According to HSE06 on r2SCAN geometries, ZnSe (F-43m) with P on 6.25% of the Se sites (1.4×10²¹ cm⁻³) (periodic array of neutral dopants, at the undoped r2SCAN lattice, no spin-orbit coupling) (remark: not checked against measurements) has an E_V − E_F of 0.191 eV and an ε_c − ε_F of 2.491 eV. According to TASK on r2SCAN geometries, ZnTe:N (F-43m, N_N = 5.6×10²⁰ cm⁻³, 3.12% of Te sites) (periodic array of neutral dopants, at the undoped r2SCAN+rVV10 lattice, no spin-orbit coupling) (remark: not checked against measurements) has an E_V − E_F (undoped host with the same number of holes in jellium) of 0.164 eV.